Computed values

Compound  Space group  Case  Method  Result
rocksalt SrO  Fm-3m  uniaxial strain ε = +0.5% along [110]  r2SCAN meta-GGA  total energy per atom referenced to zero strain 0.171 meV/atom; σ (uniaxial, tension positive) 0.717 GPa
PbCd3Te4  Cm  -  PET-OMAD-S (machine-learned potential)  bulk modulus B 26 GPa